TaSiTe [P4/nmm]; r2SCAN+rVV10; net moment 0.00 μB per atom
AlOsNaH6 [P312]; r2SCAN+rVV10; energy of formation -0.25 eV per atom
HgPbSb2Te4 [R-3m]; r2SCAN+rVV10; volume 32.0 Å³ per atom
Ag2WS4 [I-42m]; DFT (r2SCAN); density-of-states mass of the electrons 3.24 mₑ; electron mass in the lightest direction 1.27 mₑ; electron mass in the heaviest direction 3.98 mₑ; electrons' distance to the next band at their edge 0.05 eV; density-of-states mass of the holes in r2SCAN 3.29 mₑ; hole mass in the lightest direction 0.76 mₑ